First-principles data

According to r2SCAN, weberite-type calcium pyroantimonate has an rms displacement of Ca along the a axis at 298 K of 0.078 Å, a root-mean-square displacement of calcium atoms along b at 298 K of 0.102 Å, an rms displacement of Ca along c at 298 K of 0.108 Å, an rms displacement of Sb along the a axis at 298 K of 0.050 Å, a root-mean-square displacement of antimony atoms along b at 298 K of 0.051 Å and an rms displacement of Sb along c at 298 K of 0.053 Å.
At the r2SCAN+U level, maricite-type sodium iron phosphate shows an rms displacement of Na along the a axis at 298 K of 0.138 Å, a root-mean-square displacement of sodium atoms along b at 298 K of 0.105 Å, an rms displacement of Na along c at 298 K of 0.092 Å, an rms displacement of Fe along the a axis at 298 K of 0.077 Å, a root-mean-square displacement of iron atoms along b at 298 K of 0.080 Å and an rms displacement of Fe along c at 298 K of 0.085 Å.
According to r2SCAN+U, pyroxene CaMnGe₂O₆ has an rms displacement of Ca along the a axis at 298 K of 0.097 Å, a root-mean-square displacement of calcium atoms along b at 298 K of 0.085 Å, an rms displacement of Ca along c at 298 K of 0.086 Å, an rms displacement of Mn along the a axis at 298 K of 0.081 Å, a root-mean-square displacement of manganese atoms along b at 298 K of 0.082 Å and an rms displacement of Mn along c at 298 K of 0.078 Å.
According to r2SCAN, Ba₆PtRu₂O₁₂Cl₂ (P3̄m1, trigonal) has an rms displacement of O along c at 298 K of 0.115 Å, a root mean square atomic displacement (O, ⊥ c, 298 K) of 0.108 Å, an rms displacement of Cl along c at 298 K of 0.106 Å and a root mean square atomic displacement (Cl, ⊥ c, 298 K) of 0.191 Å.
At the r2SCAN level, Sr₂Cu₂ZnO₂S₂ (I4/mmm, tetragonal) shows an rms displacement of Sr along c at 298 K of 0.085 Å, a root mean square atomic displacement (Sr, ⊥ c, 298 K) of 0.086 Å, an rms displacement of Cu along c at 298 K of 0.128 Å, a root mean square atomic displacement (Cu, ⊥ c, 298 K) of 0.154 Å, an rms displacement of Zn along c at 298 K of 0.149 Å and a root mean square atomic displacement (Zn, ⊥ c, 298 K) of 0.066 Å.
At the r2SCAN+rVV10 level, magnesium gallium selenide (R3̄m, rhombohedral) shows an rms displacement of Mg along c at 298 K of 0.148 Å, a root mean square atomic displacement (Mg, ⊥ c, 298 K) of 0.128 Å, an rms displacement of Ga along c at 298 K of 0.129 Å, a root mean square atomic displacement (Ga, ⊥ c, 298 K) of 0.106 Å, an rms displacement of Se along c at 298 K of 0.126 Å and a root mean square atomic displacement (Se, ⊥ c, 298 K) of 0.111 Å.
According to r2SCAN, AgZn₂AlSe₄ (I4̄2m, tetragonal) has an rms displacement of Se along c at 298 K of 0.107 Å and a root mean square atomic displacement (Se, ⊥ c, 298 K) of 0.103 Å.
At the r2SCAN level, BaAl₄Sb₂O₁₂ (I4/m, tetragonal) shows an rms displacement of O along c at 298 K of 0.061 Å and a root mean square atomic displacement (O, ⊥ c, 298 K) of 0.070 Å.
At the r2SCAN+rVV10 level, Ag₃InGa₂Se₆ (I4̄, tetragonal) shows an rms displacement of Se along c at 298 K of 0.151 Å and a root mean square atomic displacement (Se, ⊥ c, 298 K) of 0.130 Å.
At the r2SCAN level, LaZn3As3 (Pnma) shows an rms displacement of As along the a axis at 298 K of 0.093 Å, a root-mean-square displacement of arsenic atoms along b at 298 K of 0.089 Å and an rms displacement of As along c at 298 K of 0.094 Å.
At the r2SCAN+rVV10 level, TcCl4 (Pbca) shows an rms displacement of Tc along the a axis at 298 K of 0.102 Å, a root-mean-square displacement of technetium atoms along b at 298 K of 0.126 Å, an rms displacement of Tc along c at 298 K of 0.119 Å, an rms displacement of Cl along the a axis at 298 K of 0.136 Å, a root-mean-square displacement of chlorine atoms along b at 298 K of 0.155 Å and an rms displacement of Cl along c at 298 K of 0.149 Å.
According to r2SCAN, Cs₂HAsO₄·2H₂O (P2₁/c, monoclinic) has an rms displacement of Cs along the a axis at 298 K of 0.177 Å, a root-mean-square displacement of cesium atoms along b at 298 K of 0.155 Å, an rms displacement of Cs along c at 298 K of 0.185 Å, an rms displacement of H along the a axis at 298 K of 0.197 Å, a root-mean-square displacement of hydrogen atoms along b at 298 K of 0.191 Å and an rms displacement of H along c at 298 K of 0.209 Å.
At the r2SCAN level, Ca₅VN₅ (Pbcm, orthorhombic) shows an rms displacement of Ca along the a axis at 298 K of 0.078 Å, a root-mean-square displacement of calcium atoms along b at 298 K of 0.083 Å, an rms displacement of Ca along c at 298 K of 0.082 Å, an rms displacement of V along the a axis at 298 K of 0.062 Å, a root-mean-square displacement of vanadium atoms along b at 298 K of 0.060 Å and an rms displacement of V along c at 298 K of 0.061 Å.
According to r2SCAN, Tl6TeO6 (R-3) has an rms displacement of Tl along c at 298 K of 0.146 Å, a root mean square atomic displacement (Tl, ⊥ c, 298 K) of 0.157 Å, an rms displacement of Te along c at 298 K of 0.101 Å, a root mean square atomic displacement (Te, ⊥ c, 298 K) of 0.104 Å, an rms displacement of O along c at 298 K of 0.131 Å and a root mean square atomic displacement (O, ⊥ c, 298 K) of 0.137 Å.
At the r2SCAN level, olivine-type NaHoGeO₄ shows an rms displacement of Na along the a axis at 298 K of 0.119 Å, a root-mean-square displacement of sodium atoms along b at 298 K of 0.107 Å, an rms displacement of Na along c at 298 K of 0.100 Å, an rms displacement of Ho along the a axis at 298 K of 0.066 Å, a root-mean-square displacement of holmium atoms along b at 298 K of 0.069 Å and an rms displacement of Ho along c at 298 K of 0.070 Å.
At the r2SCAN level, C14 Laves phase LuRe₂ shows an rms displacement of Lu along c at 298 K of 0.063 Å, a root mean square atomic displacement (Lu, ⊥ c, 298 K) of 0.065 Å, an rms displacement of Re along c at 298 K of 0.059 Å and a root mean square atomic displacement (Re, ⊥ c, 298 K) of 0.060 Å.
According to r2SCAN, Sr₆ScGa(BO₃)₆ (R3̄, rhombohedral) has an rms displacement of B along c at 298 K of 0.071 Å, a root mean square atomic displacement (B, ⊥ c, 298 K) of 0.076 Å, an rms displacement of O along c at 298 K of 0.081 Å and a root mean square atomic displacement (O, ⊥ c, 298 K) of 0.089 Å.
At the r2SCAN+rVV10 level, CdInSbTe (R3m) shows an rms displacement of Cd along c at 298 K of 0.145 Å, a root mean square atomic displacement (Cd, ⊥ c, 298 K) of 0.158 Å, an rms displacement of In along c at 298 K of 0.139 Å, a root mean square atomic displacement (In, ⊥ c, 298 K) of 0.131 Å, an rms displacement of Sb along c at 298 K of 0.128 Å and a root mean square atomic displacement (Sb, ⊥ c, 298 K) of 0.122 Å.
At the r2SCAN+U level, CaCoP₂O₇ (P1̄, triclinic) shows an rms displacement of Ca along the a axis at 298 K of 0.121 Å, a root-mean-square displacement of calcium atoms along b at 298 K of 0.107 Å, an rms displacement of Ca along c at 298 K of 0.085 Å, an rms displacement of Co along the a axis at 298 K of 0.079 Å, a root-mean-square displacement of cobalt atoms along b at 298 K of 0.077 Å and an rms displacement of Co along c at 298 K of 0.086 Å.
At the r2SCAN+rVV10 level, BaAl₂SnS₆ (C2/c, monoclinic) shows an rms displacement of Sn along the a axis at 298 K of 0.119 Å, a root-mean-square displacement of tin atoms along b at 298 K of 0.104 Å, an rms displacement of Sn along c at 298 K of 0.094 Å, an rms displacement of S along the a axis at 298 K of 0.106 Å, a root-mean-square displacement of sulfur atoms along b at 298 K of 0.108 Å and an rms displacement of S along c at 298 K of 0.102 Å.
According to r2SCAN, RhHg₂ (P4/mmm, tetragonal) has an rms displacement of Rh along c at 298 K of 0.080 Å, a root mean square atomic displacement (Rh, ⊥ c, 298 K) of 0.079 Å, an rms displacement of Hg along c at 298 K of 0.084 Å and a root mean square atomic displacement (Hg, ⊥ c, 298 K) of 0.116 Å.
According to r2SCAN+rVV10, potassium cadmium trichloride (Pnma, orthorhombic) has an rms displacement of K along the a axis at 298 K of 0.173 Å, a root-mean-square displacement of potassium atoms along b at 298 K of 0.142 Å, an rms displacement of K along c at 298 K of 0.154 Å, an rms displacement of Cd along the a axis at 298 K of 0.146 Å, a root-mean-square displacement of cadmium atoms along b at 298 K of 0.117 Å and an rms displacement of Cd along c at 298 K of 0.133 Å.
At the r2SCAN+rVV10 level, TlPrTe2 (R-3m) shows an rms displacement of Tl along c at 298 K of 0.146 Å, a root mean square atomic displacement (Tl, ⊥ c, 298 K) of 0.153 Å, an rms displacement of Pr along c at 298 K of 0.116 Å, a root mean square atomic displacement (Pr, ⊥ c, 298 K) of 0.094 Å, an rms displacement of Te along c at 298 K of 0.108 Å and a root mean square atomic displacement (Te, ⊥ c, 298 K) of 0.103 Å.
At the r2SCAN level, M-LiTa₃O₈ shows an rms displacement of Li along the a axis at 298 K of 0.139 Å, a root-mean-square displacement of lithium atoms along b at 298 K of 0.175 Å, an rms displacement of Li along c at 298 K of 0.121 Å, an rms displacement of Ta along the a axis at 298 K of 0.064 Å, a root-mean-square displacement of tantalum atoms along b at 298 K of 0.062 Å and an rms displacement of Ta along c at 298 K of 0.063 Å.